DFT results

When orthorhombic HfTiN in Cmmm, #65 (-2% biaxial strain in the (100) plane) is calculated with PET-MAD-S 1.6 (machine-learned potential), the average volume per atom is 13.4 Å3/atom.